Simulation summary

Calculations on V3B4 in Immm (on the lattice of Ti3B4) with r2SCAN yield a mean NN distance of 2.032 Å and an average distance from the V site to the atoms in its nearest-neighbour shell of 2.380 Å.

Calculations on Cs2Na2ZrS3Se in P1, triclinic (cell parameters taken from Cs2Ag2ZrS3Se) with PBEsol yield a mean NN distance of 2.679 Å and a Na-site bond length averaged over the 4 nearest neighbours of 2.697 Å.

Calculations on GaAlBP3 in Imm2, orthorhombic (cell parameters taken from GaAlBAs3) with r2SCAN yield a mean NN distance of 2.302 Å and a P-site bond length averaged over the 4 nearest neighbours of 2.340 Å.

With PBEsol, we obtain for Pb2Zn2SSe3 in Pm (on the lattice of Pb2Cd2SSe3) a mean NN distance of 2.618 Å and a Zn-site bond length averaged over the 6 nearest neighbours of 2.799 Å.

Calculations on NbRuCo2 in P4/mmm (+4.5% shear strain between [001] and [110]) with r2SCAN yield a mean NN distance of 2.576 Å, a distance from ruthenium to the closest atom in its first coordination shell of 2.576 Å and a longest Ru–X distance (X = first-shell neighbor) of 2.660 Å.

With PBEsol, we obtain for zinc silicide (Zn4Si) in I4/m, tetragonal (cell parameters taken from Al4Si) a mean NN distance of 2.786 Å and a Zn-site bond length averaged over the 12 nearest neighbours of 2.807 Å.

With HSE06, we obtain for AlInGa2S4Se2 in P1, triclinic (+2.4% uniaxial deformation along [010], cell otherwise fixed) a mean NN distance of 2.333 Å, a distance from selenium to the closest atom in its first coordination shell of 2.323 Å and a longest Se–X distance (X = first-shell neighbor) of 2.505 Å.

Calculations on indium gallium sulfide (InGaS2) in Cm, monoclinic (cell parameters taken from InGaSe2) with rev-vdW-DF2 yield a mean NN distance of 2.451 Å and a S-site bond length averaged over the 3 nearest neighbours of 2.519 Å.

Calculations on In2GaN2As in P3m1, trigonal (cell parameters taken from In2AlN2As) with r2SCAN yield a mean NN distance of 2.135 Å and an average distance from the Ga site to the atoms in its nearest-neighbour shell of 1.933 Å.

With PBEsol, we obtain for B2PSb in P-4m2, tetragonal (+3.38% shear, axes [110] and [001]) a mean NN distance of 2.049 Å, a distance from antimony to the closest atom in its first coordination shell of 2.196 Å and a longest Sb–X distance (X = first-shell neighbor) of 2.222 Å.

With r2SCAN, we obtain for Rb2AuAs in Cmcm (on the lattice of Cs2AuAs) a mean NN distance of 3.071 Å and a Rb-site bond length averaged over the 15 nearest neighbours of 4.026 Å.

With r2SCAN, we obtain for Hg2Zn3S2Te3 in Imm2, orthorhombic (+2% uniaxial deformation along [100], cell otherwise fixed) a mean NN distance of 2.574 Å, a distance from tellurium to the closest atom in its first coordination shell of 2.633 Å and a longest Te–X distance (X = first-shell neighbor) of 2.816 Å.

With r2SCAN, we obtain for calcium cadmium silicide (CaCdSi) in P4/nmm, tetragonal (cell parameters taken from CaMgSi) a mean NN distance of 2.897 Å and a Cd-site bond length averaged over the 12 nearest neighbours of 3.064 Å.

Calculations on the Ir-Ni compound Ir5Ni in P4/mmm, tetragonal ((110) biaxial strain, ε∥ = +2%, ε⊥ = 0) with r2SCAN yield a mean NN distance of 2.670 Å, a distance from nickel to the closest atom in its first coordination shell of 2.622 Å and a longest Ni–X distance (X = first-shell neighbor) of 2.736 Å.

With r2SCAN, we obtain for Nb4SnC2P in P-6m2, hexagonal (cell parameters taken from Nb4GaC2P) a mean NN distance of 2.315 Å and a Sn-site bond length averaged over the 6 nearest neighbours of 2.911 Å.

Calculations on cuprite (copper(I) oxide) (+1.5% shear, axes [110] and [001]) with HSE06 yield a mean NN distance of 1.853 Å, a distance from copper to the closest atom in its first coordination shell of 1.852 Å and a longest Cu–X distance (X = first-shell neighbor) of 1.855 Å.